First-principles data

Formula & System & Method & Remark & Change in defect formation energy at -1.5% volumetric strain under hydrostatic deformation, charge state +1, Fermi level at the VBM [meV] & Formation energy relative to the unstrained crystal at -2% biaxial strain in the (001) plane, most stable orientation, defect charge +1, Fermi energy at the valence band edge [meV] & Formation energy at -1% strain under [110] uniaxial stress relative to the unstrained crystal, charge state +1, energetically most favourable orientation, Fermi level at the valence band maximum [meV] & Formation energy at +1% strain under [110] uniaxial stress relative to the unstrained crystal, charge state +1, energetically most favourable orientation, Fermi level at the valence band maximum [meV] \\
\hline
periclase (MgO) & lithium-for-magnesium substitution complexed with a scandium-for-magnesium substitution, most stable geometry for each charge state & DFT-HSE06 & the supercell may bias an open shell's anisotropy; a charge isn't stable at this strain; not checked against measurements & 68 & 155 & 52 & 1 \\